Hf₃SrAs₄ [No. 194]
functional: DFT-r2SCAN
5d orbital population per Hf atom (occupied states): 3.0
4s orbital population per As atom (occupied states): 1.6
occupied As 4s band centre relative to EF: -11.68 eV
4p orbital population per As atom (occupied states): 4.0
occupied As 4p band centre relative to EF: -3.67 eV